DFT results

r2SCAN+rVV10//rev-vdW-DF2 run on triclinic Br4 Mo1 O1 (P-1) (remark: not checked against measurements; has imaginary modes) finished: formation free energy at 200 °C, harmonic approximation, from elemental solid Mo plus O2 and Br2 gases at 1 and 1 bar respectively = -0.764 eV atom⁻¹, formation free energy at 300 °C, harmonic approximation, from elemental solid Mo plus O2 and Br2 gases at 1 and 1 bar respectively = -0.700 eV atom⁻¹, formation free energy at 400 °C, harmonic approximation, from elemental solid Mo plus O2 and Br2 gases at 1 and 1 bar respectively = -0.638 eV atom⁻¹